Computed values

[GGA-PBEsol] MgCdSTe in R3m: theoretical energy band gap = 0.6 eV
[rSCAN] orthorhombic InGaAl4P6 in C222, no. 21, neutral phosphorus-site vacancy (V_P) (next to 4 Al), 24 atoms per supercell, pure elements as reference (remark: doubtful: it includes the strain energy of another functional's geometry): formation energy = 4.6 eV